Simulation summary

- rutile VO2 [P42/mnm]: r2SCAN+U DOS effective mass m_d* of the conduction band 1.9 m_e, electron effective density of states (Nc) at 300 K 6.4e+19 per cm³, energy difference from the first conduction band to the next with the same spin 0.00 eV, exchange splitting between the conduction band minima of the two spin channels 0.93 eV, hole mass 2.1 m_e, hole density-of-states effective mass 6.1 m_e
- Be(IO3)2 [C2/c]: r2SCAN+rVV10 effective mass of electrons 1.80 m_e
- Ce2OSe2 [Ibam]: DFT-HSE06 calculated band gap 1.00 eV
- Fr2KGdCl6 [Fm-3m]: r2SCAN+rVV10 mean atoms-in-molecules (AIM) basin volume for Fr 46.7 Å^3, mean atoms-in-molecules (AIM) basin volume for K 18.9 Å^3, mean atoms-in-molecules (AIM) basin volume for Gd 15.7 Å^3, mean atoms-in-molecules (AIM) basin volume for Cl 36.3 Å^3